DFT results

With PBEsol, we obtain for substitutional palladium on the ruthenium site in VMnRuZn in #216 (1 out of 8) (remark: doubtful) an average DOS within approximately ±0.4 eV of the Fermi level of 0.701 states/eV per atom, a spin polarisation near the Fermi level of -60.87 %, a net magnetic moment of the simulation cell (spin only) of 13.45 μB and a maximum local spin moment of 2.341 μB.
Calculations on Sr2Au2Ge3 in P21/m with MS0 yield an average DOS within approximately ±0.4 eV of the Fermi level of 0.325 states/eV per atom.
With rVV10, we obtain for substitutional gallium on the aluminum site in A15 Nb$_3$Al in #223 (25% Ga substitution) (remark: doubtful: the cells may differ in a second way, such as a distortion that only some of them made, so their differences needn't come from the stated change) an average DOS within approximately ±0.4 eV of the Fermi level of 1.270 states/eV per atom.
Calculations on Si$_2$Te$_3$ in #162 with r2SCAN+rVV10 yield an average DOS within approximately ±0.4 eV of the Fermi level of 0.294 states/eV per atom.
With r2SCAN+SOC, we obtain for LaPt$_6$Ga$_4$ in #187 an average DOS within approximately ±0.4 eV of the Fermi level of 0.395 states/eV per atom.
Calculations on Hf18BiSi11 in Amm2 with PBEsol yield an average DOS within approximately ±0.4 eV of the Fermi level of 0.634 states/eV per atom.
Calculations on Co substituting for Cu (site 1 of 2) in PtNiCu2 in I-4m2 (25% Co) with HSE06 (remark: doubtful: the average over energy may be far from the value at the Fermi level itself, and can even change the other way) yield an average DOS within approximately ±0.4 eV of the Fermi level of 0.332 states/eV per atom.
With HSE06+D3(BJ), we obtain for Pt$_2$NiPdS$_8$ in #2 an average DOS within approximately ±0.4 eV of the Fermi level of 0.170 states/eV per atom and an energy relative to the composition-weighted average of PtNiS$_4$ and PtPdS$_4$ in their C2/m forms of 2.302 meV atom⁻¹.